DFT results

* Ba2Sr2Au4AsP3 (No. 5): hybrid DFT (HSE06) ΔE_f -0.9 eV/atom
* RbCdIrCl6 (No. 149): r²SCAN+rVV10 ΔE_f -1.3 eV/atom
* TiIrPt (No. 194): hybrid DFT (HSE06) (remark: doubtful: it includes the strain energy of another functional's geometry) ΔE_f -0.9 eV/atom
* Rb2Cu2ZrS4 (No. 12): r²SCAN+rVV10 ΔE_f -1.4 eV/atom
* Hf2GeN (No. 194): hybrid DFT (HSE06) (remark: doubtful: it includes the strain energy of another functional's geometry) ΔE_f -1.1 eV/atom
* CePd2In8 (No. 12): DFT-PBEsol ΔE_f -0.3 eV/atom
* PtAuGa2 (No. 26): r²SCAN+SOC (remark: doubtful: it includes the strain energy of another functional's geometry) ΔE_f -0.5 eV/atom
* Pd8AuSn2 (Immm): hybrid DFT (HSE06) (remark: doubtful: it includes the strain energy of another functional's geometry) ΔE_f -0.5 eV/atom
* ordered PbSe0.6Te0.4 (No. 71): SCAN+rVV10 (remark: doubtful: it includes the strain energy of another functional's geometry) ΔE_f -0.5 eV/atom
* Sc2Pd (No. 227): DFT (LDA) (remark: doubtful: it includes the strain energy of another functional's geometry) ΔE_f -0.7 eV/atom
* PdPtCuAl (No. 69): PET-OMAD-S (machine-learned potential) ΔE_f -0.7 eV/atom
* CuGe2P3 (No. 9): PBEsol+D3(BJ) (remark: doubtful: it includes the strain energy of another functional's geometry) ΔE_f -0.1 eV/atom